Calculated properties

## NaBrF4 in I-4
PBEsol results
mean electronic relative permittivity: 1.991
long-wavelength refractive index (mean over directions): 1.411
birefringence (extraordinary less ordinary index): -0.206

## RbTlTeSe4 in Cm
r²SCAN results
remark: doubtful
mean electronic relative permittivity: 9.073
long-wavelength refractive index (mean over directions): 3.012

## ordered Si0.5Ge0.5O2 in C2/c
r²SCAN results
mean electronic relative permittivity: 2.724
long-wavelength refractive index (mean over directions): 1.650

## ordered Ba0.5Ca0.5O2 in C2/m
r²SCAN results
mean electronic relative permittivity: 3.352
long-wavelength refractive index (mean over directions): 1.831

## AgVF6 in C2/m, +1% uniaxial strain parallel to [010]
PBEsol results
remark: doubtful
mean electronic relative permittivity: 4.495
long-wavelength refractive index (mean over directions): 2.120

## ordered CdS0.8Se0.2 in R3m
r²SCAN results
remark: doubtful
mean electronic relative permittivity: 5.718
long-wavelength refractive index (mean over directions): 2.391

## ordered Mg2Ta0.5Nb0.5N3 in Cm
LDA results
mean electronic relative permittivity: 5.456
long-wavelength refractive index (mean over directions): 2.336

## K3AuSeS in R3c
r2SCAN+D3(BJ)-ATM results
mean electronic relative permittivity: 3.432
long-wavelength refractive index (mean over directions): 1.853
birefringence (extraordinary less ordinary index): 0.342

## ordered Ba0.5Ca0.5InAlTe4 in P422, biaxially strained by -3% in the (001) plane
PBEsol results
remark: doubtful
mean electronic relative permittivity: 9.995
long-wavelength refractive index (mean over directions): 3.162

## YAlTe3 in P21/m
PBEsol results
remark: doubtful
mean electronic relative permittivity: 7.826
long-wavelength refractive index (mean over directions): 2.798

## InTaO4 in F-43m
r2SCAN+D3(BJ)-ATM results
mean electronic relative permittivity: 2.198
long-wavelength refractive index (mean over directions): 1.483
birefringence (extraordinary less ordinary index): 0.000

## CsLiMgO2 in C2/m
r2SCAN+D3(BJ)-ATM results
mean electronic relative permittivity: 3.251
long-wavelength refractive index (mean over directions): 1.803

## Na2SnF6 in P-31m
SG4 results
mean electronic relative permittivity: 2.006
long-wavelength refractive index (mean over directions): 1.416
birefringence (extraordinary less ordinary index): 0.004

## ScKTe2 in R3m
PBEsol results
remark: doubtful
mean electronic relative permittivity: 7.820
long-wavelength refractive index (mean over directions): 2.796

## Sc2InGaN4 in Amm2
LDA results
mean electronic relative permittivity: 6.818
long-wavelength refractive index (mean over directions): 2.611

## Ga4Te3Se3 in P1, at 8 GPa
r2SCAN+D4 results
mean electronic relative permittivity: 9.346
long-wavelength refractive index (mean over directions): 3.057

## MgB2S4 in I4/m
r2SCAN+D3(BJ)-ATM results
mean electronic relative permittivity: 5.007
long-wavelength refractive index (mean over directions): 2.238
birefringence (extraordinary less ordinary index): 0.229

## RbAlSbH in R3m
AK13 results
mean electronic relative permittivity: 5.246
long-wavelength refractive index (mean over directions): 2.290

## Ag3AlGa2S6 in P31m
PBEsol results
remark: doubtful
mean electronic relative permittivity: 9.894
long-wavelength refractive index (mean over directions): 3.146

## pyrochlore Sc2Si2O7 in Fd-3m, -3% biaxial strain in the (111) plane
LDA results
mean electronic relative permittivity: 4.432
long-wavelength refractive index (mean over directions): 2.105
birefringence (extraordinary less ordinary index): 0.010
expt.: unstrained Sc2Si2O7 (thortveitite, C2/m): refractive index = 1.793 (single crystal, at 589 nm, middle principal value)

## ZnCdS2 in P-4m2
PBEsol results
mean electronic relative permittivity: 6.283
long-wavelength refractive index (mean over directions): 2.507

## ordered Si0.5Ge1.5N2O in P1
r²SCAN results
mean electronic relative permittivity: 3.655
long-wavelength refractive index (mean over directions): 1.912

## Ac2SeSBr2 in P-4m2
r²SCAN results
mean electronic relative permittivity: 4.560
long-wavelength refractive index (mean over directions): 2.135
birefringence (extraordinary less ordinary index): -0.103

## Ba2AuO2Cl in R-3m
N12 results
mean electronic relative permittivity: 3.490
long-wavelength refractive index (mean over directions): 1.868
birefringence (extraordinary less ordinary index): -0.005